According to PBE+SOC, Al2 Ga1 In1 N4 (space group Pm, #6) (remark: doubtful: it includes the strain energy of another functional's geometry) has a mixing enthalpy with respect to Pmn21 InAlN$_{2}$ and Pmn21 GaAlN$_{2}$ of 21.00 meV per atom.